DFT results

low-density a-InGaZnO4 (5.53 g/cm³) with interstitial O (site whose q = 0 relaxed structure is a peroxide, In–O distances 2.29 and 2.29 Å to one O and 2.12, 2.22 and 2.31 Å to its partner) was studied in HSE06 (relaxed in HSE06) (remark: a learned potential made the glass; not checked against measurements, and a related check on crystals missed; one site in one model; a lower form exists), where its transition level ε(2−/−) measured down from the CBM equals 1.42 eV, its transition level ε(2−/0) measured from the VBM equals 1.18 eV and its transition level ε(2−/−) measured from the VBM equals 1.00 eV.